DFT (r2SCAN) run on single layer of NbOI₂-type NbOBr₂, +2% in-plane biaxial strain, relaxed starting from a polar phase (remark: not checked against measurements) finished: 2D stress along the metal-oxygen chain axis (positive if tensile) = 1.83 N/m, 2D stress along the halogen-bridged axis (positive if tensile) = 1.47 N/m
DFT-PBEsol run on single layer of NbOI₂-type NbOCl₂, at +2% strain along the halogen-bridged axis with the other axis held, relaxed from a polar start (remark: not checked against measurements) finished: 2D stress along the metal-oxygen chain axis (positive if tensile) = 0.12 N/m, 2D stress along the halogen-bridged axis (positive if tensile) = 1.30 N/m
DFT (r2SCAN) run on single layer of NbOI₂-type NbOI₂, +2% in-plane biaxial strain, relaxed starting from a polar phase (remark: not checked against measurements) finished: 2D stress along the metal-oxygen chain axis (positive if tensile) = 1.51 N/m, 2D stress along the halogen-bridged axis (positive if tensile) = 1.40 N/m